Calculated properties

According to HSE06 ΔSCF on r2SCAN geometries, an In atom (with a share of the trapped electrons; neighbours O at 2.11, 2.14 and 2.37 Å; nearest metal In at 3.08 Å; 1.81 Å from the defect) at an O vacancy (charge 0; the missing O was bonded to 2 In and 1 Ga; nearest metals In at 1.7 Å, In at 1.8 Å, Ga at 2.4 Å, Ga at 3.5 Å and In at 3.7 Å) in amorphous InGaZnO4 generated with a cooling rate of 270 K/ps (remark: not checked against measurements; a learned potential made the glass; includes a lasting rearrangement of the glass) has a ΔBE(In 3d) relative to the In mean in the defect-free film of -0.14 eV.

At the hybrid DFT (HSE06) level, interstitial P (P_i) in cuprite Cu2O (remark: this charge state isn't settled) shows a d_min(P–O), q = +1 of 1.60 Å, a d_min(P–O), q = 0 of 1.61 Å and a d_min(P–O), q = -1 of 1.62 Å.

According to CCSD(T)//PBE0-D3(BJ), the gas-phase reaction TeEt2 + HF → TeEtF + C2H6 (remark: not checked against measurements) has a 298 K reaction enthalpy of 17.9 kJ mol⁻¹.

According to PBE0-D3(BJ) on r2SCAN+rVV10 geometries, the reaction Hf-O + HCl → Hf-Cl + H-O of one molecule with one Hf-O bond in HfO2 glass (single representative site, r(Hf–O) = 2.12 Å, 6 O on the attacked Hf, 4 Hf on the leaving O, angles to the bond 89°/102°/137°) (remark: a learned potential made the glass) has a theoretical zone-centre energy gap of the cell prior to the molecule's arrival of 6.33 eV.

At the PBE0-D3(BJ)//ωB97X-D3(BJ) level, the gas-phase dissociative electron attachment e⁻ + RuMeCl2 → RuCl2 + CH3⁻ (remark: not checked against measurements) shows a thermodynamic threshold (T = 0 K) of 1.98 eV.

According to HSE06-D3(BJ)//r2SCAN+rVV10, the etch step (*O)SiF3 + HF(g) → *OH + SiF4(g) (HF breaking the last Si-O back bond, with a neighbouring group of the surface as the proton's relay; once the site has reacted with 2 HF) on a-SiO2 surface, OH coverage 4.1 nm⁻² (four-coordinate silicon site, initial bond distances 1.56, 1.57 and 1.57 Å to fluorine and 1.60 Å to oxygen, 1.45 nm² cell) (remark: r2SCAN+rVV10 missed its lab check on barriers; a lower path may exist; one patch of a glass that a learned potential made; one site of one small amorphous model; the surface is metastable, as it has a lower form) has an energy barrier from the adsorbed state of 0.86 eV, an energy of the TS referenced to the separated reactants of 0.28 eV and an Ea,rev (from the adsorbed products) of 0.72 eV.

At the hybrid DFT (HSE06) level, V_O near the a-HfO2/a-InGa3Zn2O8 interface (distance to interface 1 = 0.7 Å, in a-InGa3Zn2O8, nearest neighbors 1 × Ga, 1 × Hf, 1 × Zn) (remark: one site in one model; one charge is only metastable; the glass itself may hold the carrier; a nearby site is lower; a lower state of another sort isn't counted; includes a wider rearrangement of the stack; not converged with the cell's size; a lower structure may be missing; this method missed its lab check) shows a Fermi level above the amorphous InGa3Zn2O8 VBM at which charge states +2 and +1 have equal formation energy of 3.78 eV, an energy from the +2/+1 transition level up to the amorphous InGa3Zn2O8 CBM of -0.92 eV, a Fermi level above the amorphous HfO2 VBM at which charge states +2 and +1 have equal formation energy of 3.24 eV and an energy from the +2/+1 transition level up to the amorphous HfO2 CBM of 2.31 eV.

At the HSE06 on r2SCAN+rVV10 geometries level, 2H-MoS2 (P63/mmc) with 12.5% of the Mo atoms replaced by Re (2.3×10²¹ cm⁻³) (bulk layered structure, periodically repeated neutral impurities, r2SCAN+rVV10 lattice of the pure host, spin-orbit coupling not included) (remark: this method missed its lab check) shows a theoretical bandgap shift of the undoped host with the same number of added electrons and a uniform compensating background of -0.022 eV.

At the LC-ωPBE-D3(BJ)/SMD//B3LYP-D4 level, Hf–O bond cleavage by HCl in the hafnium silicate cluster model HfF3-OSi(OH)3 in aqueous solution (extra explicit H2O: 3, etchant: 1 mol/L, preassociated, pathway: metal binds incoming ligand first) (remark: this method missed its lab check; the change with temperature is unreliable; the metal has fewer neighbors than in many solids, so may react far more easily than its film; the metal may hold too few waters; ωB97M-V's barriers on metals are below measured ones; forms with a further bridge, which can be much lower, were left out) shows a log₁₀(k_TST/s⁻¹) per bond (80 °C, [preassociated etchant] = 1 M) of 8.5.

At the RPBE ΔSCF on r2SCAN+rVV10 geometries level, a C atom (bonded to O and 2 C, and to Mo of the surface) of intact adsorbed acetylacetone (enol) on uncovered (110) face of molybdenum (surface concentration Γ = 0.89 nm⁻²) (remark: not checked against measurements) shows a core-level C 1s binding-energy shift (relative to C bonded to O and 2 C in gaseous Hacac, 1.25, 1.43 and 1.50 Å from its heavy neighbours, after adding the adsorbate-free surface's work function) of -2.28 eV.

At the rev-vdW-DF2 level, the reaction Si3H8* → SiH3SiHSiH3* + H* on Si-terminated C54-TiSi2(111) precovered with 8.8 Si per nm² (1.36 nm² cell) (remark: this method missed its lab check on clean surfaces' barriers; the clean surface was searched harder than the layer; it binds differently on the clean surface; the clean surface's value is doubtful) shows a change in apparent activation energy relative to the clean surface, both measured from the gas phase of 1.02 eV.

According to ωB97M-V/SMD//B3LYP-D4, the aqueous cleavage of the Si-Ge bond of Si(OSiH3)3-GeH3 (a cluster model of SiGe under its native oxide) by water (microsolvated by 3 additional waters, in pure water, associative channel) (remark: this method missed its lab check) has an electronic energy of the product complex relative to the isolated reactants of -128.5 kJ mol⁻¹.

At the r2SCAN + Kubo-Greenwood on PBEsol geometries level, the amorphous phase of W48Si12N40 (quenched from the melt, no thermal motion) (remark: this method missed its lab check on glasses; a learned potential made the glass) shows a residual dc resistivity of 262 μΩ·cm.

According to r2SCAN with semicore states, a Zn atom (bonded to 4 O at 1.91 to 2.03 Å) in amorphous In-Zn oxide (In:Zn = 1:5) (defect-free, quenched sample 1) (remark: such values missed their lab check; a learned potential made the glass) has a ⁶⁷Zn quadrupole coupling constant (C_Q) of 23.5 MHz.

According to vdW-DF2, O2 on O-terminated TiN(111), with a full O layer occupying the next N layer's sites (non-dissociative adsorption, θ = 1.08 nm⁻²) (remark: an idealized termination; at best metastable, as a reacted form is lower in r2SCAN+rVV10; a bond of the surface opens) has a shortest O-Ti bond length between adsorbate and surface of 1.83 Å.

According to optB88-vdW//rev-vdW-DF2, adsorbed CH3 on the Ru/Si-terminated (110) surface of CsCl-type RuSi (remark: the same calculation in rev-vdW-DF2 missed its lab check) has an adsorption energy (negative values indicate binding) of -1.80 eV and a reaction energy of formation from gaseous CH4 and gaseous H2 of 0.61 eV.

At the ωB97M-V//PBE0-D3(BJ) level, the gas-phase reaction InI3 → InI2 + I (remark: not checked against measurements) shows a BDE at 298 K of 238.6 kJ mol⁻¹, a Gibbs free energy change of the reaction at 298 K and 1 bar of 196 kJ mol⁻¹, a Gibbs free energy change of the reaction at 500 K and 1 bar of 165 kJ mol⁻¹ and a Gibbs free energy change of the reaction at 700 K and 1 bar of 134 kJ mol⁻¹.

At the DFT (r2SCAN) level, the P63mc phase of ZnO incorporating 2.6×10²¹ Br atoms per cm³ in place of 6.25% of its O atoms (neutral dopants arranged periodically, fixed undoped r2SCAN cell, without spin-orbit interaction) (remark: not checked against measurements) shows a host-core-aligned shift of the valence band maximum (VBM) with doping of 0.012 eV, a retained spectral weight at the valence band maximum (VBM) of 81 %, a projection of the VBM state onto Br of 0.8 %, an EC(doped) − EC(undoped) with the host cores aligned of -0.023 eV, a fraction of spectral weight preserved at the conduction band edge of 92 % and a CBM weight on Br of 1.6 %.

At the detailed balance with unit sticking on rev-vdW-DF2 level, Ir(EtCp)(cod) adsorbed on Al/Ir-terminated IrAl(110) (cod: 1,5-cyclooctadiene) (remark: this method missed its lab check on binding energies) shows a desorption rate constant at 200 °C, log10(k/s⁻¹) of 7.9, a desorption rate constant at 300 °C, log10(k/s⁻¹) of 9.6 and a desorption rate constant at 400 °C, log10(k/s⁻¹) of 10.8.

At the PBEsol on rescaled r2SCAN geometries level, a freestanding 0.78 nm (001) film of MoSi2 [I4/mmm] (6 atomic planes, both sides ending in Si 1.29 Å above the adjacent Mo plane as cut, ordered Cl overlayer adsorbed on the upper side at 9.7 atoms nm⁻², current in the [110] direction at 300 K) (remark: not checked against measurements; the adsorbed atoms are so close that they probably repel and overlap) shows a ballistic conductance per unit width G/W of 6.28 G₀/nm, an area-normalized ballistic conductance of 0.624 ×10¹⁵ S/m², a ballistic conductance per unit area relative to bulk of 5.13 and a (σ/τ)/(σ/τ)_bulk at equal constant τ of 3.17.

At the B3LYP-D4/C-PCM level, the first transition state in the aqueous cleavage of the Si-O bond of Si(CH2Cl)(OH)2-OSiH3 (a cluster model of a low-k film or a silane's monolayer) by water (3 further explicit waters, in pure water, associative path; at this point: Si-O forms and 2 H transfers) shows a Si–O(leaving group) distance of 1.765 Å, an absolute value of the imaginary frequency of 636 cm-1, an interatomic distance r(Si-O) for the developing bond of 1.797 Å and a forming bond–leaving group bond angle of 176 deg.

According to CCSD(T)//ωB97X-D3(BJ), gaseous AsEt (name: ethylarsenic) has an ionization energy (adiabatic) of 8.49 eV.

At the ωB97X-D3(BJ) level, the saddle point for the gas-phase Ni(CH2CHCH2)2 + Zn(C2H5)2 → Ni(CH2CHCH2)(C2H5) + Zn(CH2CHCH2)(C2H5) ligand-exchange reaction (singlet pathway) shows a Zn···C separation in the nascent bond of 2.25 Å and a Mayer bond order of the developing zinc–carbon bond of 0.49.

At the LC-ωPBE-D3(BJ)/SMD//B3LYP-D4 with no outer waters level, the aqueous half-reaction [CrO2Cl2(H2O)2] + 3 H⁺ + 3 e⁻ ⇌ [CrCl2(OH)(H2O)3] (remark: the same calculation in ωB97M-V/SMD missed its lab check; the method's mean absolute error on like measurements is 0.44 V) shows a standard reduction potential on the SHE scale of 1.72 V.

At the rev-vdW-DF2//r2SCAN+rVV10 level, the reaction SiH3(NiPr2) → SiH2(NiPr2)* + H* (SiH3(NiPr2) = (diisopropylamino)silane) at a full inhibitor layer of butanethiol (bound by BuSH → C4H9S* + ½ H2; 6.1 per nm²), less one molecule per cell, on clean (111) facet of Cu (supercell area of 1.48 nm²) (remark: not checked against measurements) shows a transition-state energy referenced to the reactants at infinite separation of 1.87 eV, a reaction barrier from the adsorbed state of 2.34 eV and a reaction energy before product desorption, relative to the separated reactants of 1.41 eV.

According to r2SCAN+rVV10 with PBEsol's Born charges and ε∞, a perovskite (SrTiO3)_4 cell with 1 H inserted interstitially and Ga occupying 1 of the Ti positions (stress-free Pm cell, most stable ordering found, pseudocubic frame with a ≤ b ≤ c, single-domain state at 0 K, strain held fixed) (remark: this method missed its lab check; the cell is polar, so this may be a frozen ferroelectric's response; omits the quantum motion that keeps real SrTiO3 non-polar) has an εr along b between E = −1 and +1 MV/cm of 104, a field-induced polarization along b at 1 MV/cm of 9.15 μC/cm² and a b-axis energy storage density (ESD) at 1 MV/cm of 3.48 J/cm³.

According to CCSD(T)//ωB97X-D3(BJ), the gas-phase dissociative electron attachment e⁻ + AlF3(OMe2) → AlF2(OMe2)⁻ (as loosely held pieces) + F (remark: not checked against measurements) has a thermodynamic threshold (T = 0 K) of 5.98 eV.

According to r2SCAN+rVV10, a T-phase (P42/nmc) Hf0.5Zr0.5O2 (110) film with 8 layers of metal ions and vacuum on both sides (indexed on a 3.6 × 3.6 × 5.2 Å cell, Hf and Zr in alternate planes, in-plane lattice relaxed, with areas as cut, bare) (remark: not checked against measurements) has a lower principal in-plane strain from the bulk's lattice (positive if tensile) of -2.07 %, a higher principal in-plane strain from the bulk's lattice (positive if tensile) of -0.53 % and an energy gained by relaxing the in-plane lattice of 13.7 meV per cation.

According to rev-vdW-DF2, CH3C(CH2)OH(a) → CH3C(CH)OH(a) + H(a) on the Ir(111) facet has a r(C···H) of the scissile bond in the transition structure of 1.50 Å, a magnitude of the imaginary vibrational wavenumber at the saddle point, slab kept rigid of 772 cm-1, a net charge on the adsorbate at the saddle point (Bader partitioning) of -0.17 e and a zero-point energy contribution to the forward activation barrier of -0.15 eV.

At the r2SCAN + defect scattering theory level, interstitial H (H_i) in W [Im-3m] shows a residual resistivity per atomic percent in the dilute limit of 0.569 μΩ cm per at.%.

At the r2SCAN with HSE06 band edges level, interstitial Mg (Mg_i) in CuAu-ordered GaAlAs2 [P-4m2] (ordered phase of the alloy, optimal growth conditions for incorporation, Mg chemical potential -0.72 eV relative to its elemental reference) (remark: a lower state may be missing; not checked against measurements) shows a formation energy at the VBM for charge state +2 of 0.15 eV and a defect formation enthalpy with the Fermi energy at midgap of 2.00 eV.

According to r2SCAN ΔSCF on r2SCAN+rVV10 geometries, an N atom (bonded to H, N and C; donating an H bond to O) of intact adsorbed benzotriazole on amorphous Al2O3 bearing 7.2 OH groups per square nanometer (surface concentration Γ = 0.90 nm⁻²) (remark: its lab check passed, but had no case like this; one small patch, and a learned potential made the glass; the surface is metastable, as it has a lower form) has a N 1s binding energy (referenced to the vacuum level of the adsorbate-free surface, calibrated to one measured line) of 406.37 eV.